Calculated properties

Calculations on Co(PF3) on the (0001) surface of cobalt with RPBE//rev-vdW-DF2 (remark: the same calculation in rev-vdW-DF2 missed its lab check; a bond is so stretched that an adsorbate may be little more than its pieces; a ligand is bound by another atom than usual; some starts fell apart, so it may be short-lived) yield an E_form using solid Co and HF, PH3 and H2 gases as references of -0.73 eV.
Calculations on a Zn atom (bonded to 4 O; 3.81 Å from the defect) at an O vacancy holding one H (charge -1; as H on metal; the missing O was bonded to 1 In, 1 Ga and 1 Zn; nearest metals In at 1.5 Å, Ga at 1.6 Å, Ga at 2.6 Å, Ga at 3.5 Å and Ga at 3.6 Å) in a-InGaZnO4 with HSE06 on r2SCAN geometries (remark: such values missed their lab check; a learned potential made the glass; the structure isn't a minimum in HSE06; metals trap two of the electrons, and in HSE06 such forms are almost never as stable as charge +1) yield an electric quadrupole interaction constant C_Q(⁶⁷Zn) of -29.5 MHz.
With r2SCAN+rVV10, we obtain for WCl5 adsorbed on NH2/NH-terminated amorphous Si3N4 (4.3 NH2/nm², 4.3 NH/nm²) (1.16 nm² cell) (remark: not checked against measurements; includes a surface proton's move; one patch of a glass that a learned potential made; the slab has a lower form) a molecular ΔE_ads (negative for binding) of -2.28 eV.
Calculations on the gas-phase reaction Hf(NEt2)(OMe)3 → Hf(OMe)3 + NEt2 with ωB97M-V//PBE0-D3(BJ) (remark: not checked against measurements) yield a bond strength as the dissociation enthalpy at T = 298 K of 372.2 kJ mol⁻¹, a ΔG (298 K, 1 bar) of 309 kJ mol⁻¹, a ΔG (500 K, 1 bar) of 263 kJ mol⁻¹ and a ΔG (700 K, 1 bar) of 217 kJ mol⁻¹.